Computed values

| Crystal | System | Functional | Remark | Result |
|---|---|---|---|---|
| chlorinated (1̄11) face of monoclinic-phase HfO₂ with 2.3 singly coordinated and 6.9 bridging Cl ligands per nm² | reaction Cl* + Hf(NEtMe)4 → NEtMe* + HfCl(NEtMe)3 (Hf(NEtMe)4 = tetrakis(ethylmethylamido)hafnium), 1.31 nm² cell, gas at 10 Pa | transition-state theory on r²SCAN+rVV10 | this method missed its lab check on sticking probabilities; includes the strain of a crowded layer | k_B T² d ln k/dT for the reaction from the adsorbed state at 250 °C 1.66 eV; log10 of the prefactor of the reaction from the adsorbed state in s⁻¹ at 250 °C 9.6; decadic logarithm of the rate coefficient in s⁻¹ for reaction out of the adsorbed state at 250 °C -6.5; log10 of the back-reaction rate constant in s⁻¹ at 250 °C -4.6; log10 of the reactive uptake coefficient at 250 °C -18.8 |
| hydroxylated rutile SnO₂(110) (4.7 terminal and 4.7 bridging OH per nm²) | reaction O-[C3H9Si]* + Hf(NMe2)4 → O-Hf(NMe2)3* + [C3H9Si]NMe2 (Hf(NMe2)4 = tetrakis(dimethylamido)hafnium) at a full inhibitor layer of (dimethylamino)trimethylsilane (bound by SiMe3(NMe2) + H* → SiC3H9* + C2H7N; 2.3 per nm²), 1.29 nm² cell, gas at 10 Pa | transition-state theory on r²SCAN+rVV10 | not checked against measurements; a higher saddle may lie on the way; an unconfirmed saddle; may be too low, as electrons probably enter the slab's coarsely sampled conduction band; other bonds change too; sensitive to the slab's thickness; the true top may be higher; with estimated vibrations | k_B T² d ln k/dT for the reaction from the adsorbed state at 250 °C 1.76 eV; log10 of the prefactor of the reaction from the adsorbed state in s⁻¹ at 250 °C 9.9; decadic logarithm of the rate coefficient in s⁻¹ for reaction out of the adsorbed state at 250 °C -7.1; log10 of the back-reaction rate constant in s⁻¹ at 250 °C -11.4; log10 of the reactive uptake coefficient at 250 °C -21.6 |
| amorphous SiO₂ with 4.1 OH/nm² | reaction [C7H17NO2Si]H* + Ru(EtCp)2 → [C7H17NO2Si]Ru(EtCp)* + EtCpH (Ru(EtCp)2 = bis(ethylcyclopentadienyl)ruthenium) at a full inhibitor layer of (3-aminopropyl)triethoxysilane (bound by APTES + H* → SiC7H18NO2* + C2H6O; 1.4 per nm²), 1.45 nm² cell, gas at 10 Pa | transition-state theory on r²SCAN+rVV10 | not checked against measurements; an unconfirmed saddle; one patch of a glass that a learned potential made; the slab has a lower form; with estimated vibrations | k_B T² d ln k/dT for the reaction from the adsorbed state at 250 °C 2.58 eV; log10 of the back-reaction rate constant in s⁻¹ at 250 °C 10.1; log10 of the reactive uptake coefficient at 250 °C -24.8 |
| wz-CoO(0001) with 5.7 bridging OH nm⁻², as a model of the native oxide on cobalt | reaction Ru(tmm)(CO)3 → C7H5O3Ru* + H* (by C-H scission; Ru(tmm)(CO)3 = tricarbonyl(trimethylenemethane)ruthenium) at a full inhibitor layer of ethanol (bound by EtOH + OH* → C2H5O* + H2O; 5.7 per nm²), 1.40 nm² cell, gas at 10 Pa | transition-state theory on r²SCAN+rVV10 | not checked against measurements; an unconfirmed saddle; the inhibitors move aside, over an unknown barrier; with estimated vibrations | k_B T² d ln k/dT for the reaction from the adsorbed state at 250 °C 2.74 eV; log10 of the prefactor of the reaction from the adsorbed state in s⁻¹ at 250 °C 12.9; decadic logarithm of the rate coefficient in s⁻¹ for reaction out of the adsorbed state at 250 °C -13.4; log10 of the site-normalised forward rate (s⁻¹) at 250 °C, reverse step neglected -24.4 |
| clean Cu(111) | reaction Ir(MeCp)(chd) → Ir(chd)* + MeCp* (Ir(MeCp)(chd) = (1,3-cyclohexadiene)(methylcyclopentadienyl)iridium), 0.88 nm² cell, gas at 10 Pa | transition-state theory on optB88-vdW//r²SCAN+rVV10 | r2SCAN+rVV10 missed its lab check on sticking probabilities | k_B T² d ln k/dT for the reaction from the adsorbed state at 250 °C 0.81 eV; decadic logarithm of the rate coefficient in s⁻¹ for reaction out of the adsorbed state at 250 °C 5.0; log10 of the back-reaction rate constant in s⁻¹ at 250 °C 1.1; log10 of the site-normalised forward rate (s⁻¹) at 250 °C, reverse step neglected -1.2 |
| pristine amorphous Al₂O₃ | reaction Ru(tmm)(CO)3 → Ru(tmm)(CO)2* + CO (Ru(tmm)(CO)3 = tricarbonyl(trimethylenemethane)ruthenium), 1.11 nm² cell, gas at 10 Pa | transition-state theory on rev-vdW-DF2//r²SCAN+rVV10 | this method missed its lab check on sticking probabilities; one patch of a glass that a learned potential made; the adsorbed molecule has a nearly broken bond | k_B T² d ln k/dT for the reaction from the adsorbed state at 250 °C 1.35 eV; decadic logarithm of the rate coefficient in s⁻¹ for reaction out of the adsorbed state at 250 °C 1.7 |
| TiN(100) (clean surface) | reaction Mo(cht)(CO)3 → Mo(cht)(CO)2* + CO* (and then CO leaves to the gas; Mo(cht)(CO)3 = tricarbonyl(cycloheptatriene)molybdenum) at a full inhibitor layer of ethanol (bound by EtOH → C2H5O* + ½ H2; 6.7 per nm²), 1.78 nm² cell, gas at 10 Pa | transition-state theory on r²SCAN+rVV10 | not checked against measurements; a higher saddle may lie on the way; from a constrained structure, not a true saddle; its electronic state is in doubt; with estimated vibrations | k_B T² d ln k/dT for the reaction from the adsorbed state at 250 °C 2.22 eV; log10 of the prefactor of the reaction from the adsorbed state in s⁻¹ at 250 °C 10.8; decadic logarithm of the rate coefficient in s⁻¹ for reaction out of the adsorbed state at 250 °C -10.5 |
| θ-TaN(0001) with 1 ML NH on the next-layer N sites | reaction N-H* + MoF6 → N-MoF5* + HF, 0.89 nm² cell, gas at 10 Pa | transition-state theory on r²SCAN+rVV10 | this method missed its lab check on sticking probabilities; includes a rearrangement of the surface; its electronic state is in doubt | k_B T² d ln k/dT for the reaction from the adsorbed state at 250 °C 1.50 eV; log10 of the prefactor of the reaction from the adsorbed state in s⁻¹ at 250 °C 11.5; decadic logarithm of the rate coefficient in s⁻¹ for reaction out of the adsorbed state at 250 °C -3.0 |
| GaN(0001), with OH on three in four of the top Ga atoms and H2O on the rest | reaction O-H* + MoF6 → O-MoF5* + HF, 1.05 nm² cell, gas at 10 Pa | transition-state theory on optB88-vdW//r²SCAN+rVV10 | r2SCAN+rVV10 missed its lab check on sticking probabilities; a higher saddle may lie on the way; includes a surface proton's move; the polar slab has an unscreened field; the slab has a lower form | k_B T² d ln k/dT for the reaction from the adsorbed state at 250 °C 0.53 eV; decadic logarithm of the rate coefficient in s⁻¹ for reaction out of the adsorbed state at 250 °C 8.7 |
| clean W(110) | reaction Ru(tmm)(CO)3 → C7H5O3Ru* + H* (by C-H scission; Ru(tmm)(CO)3 = tricarbonyl(trimethylenemethane)ruthenium) at a full inhibitor layer of acetylacetone (enol) (bound by Hacac → C5H7O2* + ½ H2; 2.7 per nm²), 1.48 nm² cell, gas at 10 Pa | transition-state theory on optB88-vdW//r²SCAN+rVV10 | not checked against measurements; an unconfirmed saddle; the top may be a constrained point on the way into the layer; with estimated vibrations | k_B T² d ln k/dT for the reaction from the adsorbed state at 250 °C 2.37 eV; decadic logarithm of the rate coefficient in s⁻¹ for reaction out of the adsorbed state at 250 °C -12.5; log10 of the back-reaction rate constant in s⁻¹ at 250 °C 8.1; log10 of the reactive uptake coefficient at 250 °C -25.6 |
| Cu₂O(100) with 5.6 bridging OH/nm² standing in for copper's native oxide, carrying the product of the reaction O-H* + MoF₆ → O-MoF₅* + HF | reaction MoF5* + H2 → MoHF4* + HF, 1.43 nm² cell, gas at 10 Pa | transition-state theory on optB88-vdW//r²SCAN+rVV10 | not checked against measurements; a lower path may exist; a spin crossing wasn't calculated; the precursor's own reaction is doubtful; the saddle covers only part of the step | k_B T² d ln k/dT for the reaction from the adsorbed state at 250 °C 1.28 eV; decadic logarithm of the rate coefficient in s⁻¹ for reaction out of the adsorbed state at 250 °C -1.6; log10 of the back-reaction rate constant in s⁻¹ at 250 °C 11.6; log10 of the reactive uptake coefficient at 250 °C -17.3 |
| clean Ru(0001) | reaction [C4H9S]* + TiI4 → I* + [C4H9S]TiI3 at a full inhibitor layer of butanethiol (bound by BuSH → C4H9S* + ½ H2; 5.7 per nm²), less one molecule per cell,, 1.57 nm² cell, gas at 10 Pa | transition-state theory on r²SCAN+rVV10 | not checked against measurements; from a constrained structure, not a true saddle; the adsorbed precursor is ionized, so this holds only at about one per cell; the products lie above the transition state; the top may be a constrained point on the way into the layer; with estimated vibrations | k_B T² d ln k/dT for the reaction from the adsorbed state at 400 °C 0.84 eV; log10 of the prefactor of the reaction from the adsorbed state in s⁻¹ at 400 °C 12.8; decadic logarithm of the rate coefficient in s⁻¹ for reaction out of the adsorbed state at 400 °C 6.5 |
| 2×1-reconstructed Si(100) with both atoms of each dimer terminated by one Cl apiece | reaction Cl* + HfCp(NMe2)3 → NMe2* + Hf(C5H5)Cl(NMe2)2 (HfCp(NMe2)3 = (cyclopentadienyl)tris(dimethylamido)hafnium), 1.18 nm² cell, gas at 10 Pa | transition-state theory on r²SCAN+rVV10 | this method missed its lab check on sticking probabilities; a lower path may exist; an electron probably moves on adsorption | k_B T² d ln k/dT for the reaction from the adsorbed state at 250 °C 1.31 eV; log10 of the prefactor of the reaction from the adsorbed state in s⁻¹ at 250 °C 10.8; decadic logarithm of the rate coefficient in s⁻¹ for reaction out of the adsorbed state at 250 °C -1.8 |
| AlN(0001), with NH2 on three in four of the top Al atoms and NH3 on the rest, carrying the product of Mo(cht)(CO)3 → Mo(cht)(CO)2* + CO | reaction Mo(cht)(CO)2* + H2 → Mo(cht)(CO)2(H2) (which leaves the surface), 1.00 nm² cell, gas at 10 Pa | transition-state theory on HSE06-D3(BJ)//r²SCAN+rVV10 | not checked against measurements; a higher saddle may lie on the way; an unconfirmed saddle; the polar slab has an unscreened field | k_B T² d ln k/dT for the reaction from the adsorbed state at 250 °C 0.68 eV; decadic logarithm of the rate coefficient in s⁻¹ for reaction out of the adsorbed state at 250 °C 4.9; log10 of the reactive uptake coefficient at 250 °C -7.3 |
| amorphous Ta2O5 with 4.7 OH per nm², carrying the product of O-H* + Mo(PhEt)2 → O-Mo(PhEt)(PhEt·H)* | reaction Mo(PhEt)(PhEt·H)* + H2 → MoH(PhEt)* + PhEt·H2, 1.27 nm² cell, gas at 10 Pa | transition-state theory on HSE06-D3(BJ)//r²SCAN+rVV10 | not checked against measurements; a lower path may exist; a structure isn't fully relaxed; includes a rearrangement of the surface; its electronic state is in doubt; one patch of a glass that a learned potential made; the precursor's own reaction is doubtful; the reference surface isn't in its lowest form; the saddle may be that of another motion; the slab has a lower form; the surface rearranged as it relaxed | k_B T² d ln k/dT for the reaction from the adsorbed state at 250 °C 1.16 eV; decadic logarithm of the rate coefficient in s⁻¹ for reaction out of the adsorbed state at 250 °C 2.2 |
| amorphous MoO3 with 4.1 OH per nm² (a model of molybdenum's native oxide), carrying the product of O-H* + Ru(EtCp)(NC4H4) → O-Ru(EtCp)* + pyrrole | reaction Ru(EtCp)* + H2 → RuH(EtCp)* + H* (with that H on an atom that held the fragment), 1.46 nm² cell, gas at 10 Pa | transition-state theory on optB88-vdW//r²SCAN+rVV10 | not checked against measurements; from a constrained structure, not a true saddle; one patch of a glass that a learned potential made; the precursor's own reaction is doubtful; with estimated vibrations | k_B T² d ln k/dT for the reaction from the adsorbed state at 250 °C 0.88 eV; decadic logarithm of the rate coefficient in s⁻¹ for reaction out of the adsorbed state at 250 °C 2.5; log10 of the back-reaction rate constant in s⁻¹ at 250 °C 6.9; log10 of the site-normalised forward rate (s⁻¹) at 250 °C, reverse step neglected -4.5 |